Simulation summary

| Formula | Symmetry | Case | Theory | Remark | Charge-state +2 formation energy (E_F at the VB maximum) [eV] | Charge-state +1 formation energy (E_F at the VB maximum) [eV] | Charge-state 0 formation energy (E_F at the VB maximum) [eV] |
|---|---|---|---|---|---|---|---|
| rhombohedral In3 Sc3 Se8 Zr1 | R-3m | V_{Se}, Wyck. 18h, x/a = 0.17, y/b = 0.83, z/c = 0.57, allowed chemical potentials that minimize the defect's E_f | r²SCAN+rVV10 with HSE06 band edges | further charges may be stable | 2.71 | 2.38 | 2.27 |